DFT results

crystal	case	method	remark	free energy of the adduct INT4 relative to the isolated reactants at 25 °C [kJ mol⁻¹]	ΔG for forming the fifth intermediate, an adduct, from the separate reactants at 25 °C [kJ mol⁻¹]	ΔG(TS6, Si–N cleavage) vs. separated reactants at 25 °C [kJ mol⁻¹]	Gibbs free energy of the product complex relative to the separated reactants at 25 °C [kJ mol⁻¹]
Si–N bond cleavage by aqueous H2F3⁻ in the silicon nitride cluster model Si(NH2)2(OH)-N(SiH3)2	3 further explicit waters, etchant at 1 mol/L, associative path	ωB97M-V/C-PCM//B3LYP-D4	this method missed its lab check	15.4	-4.0	4.9	-84.3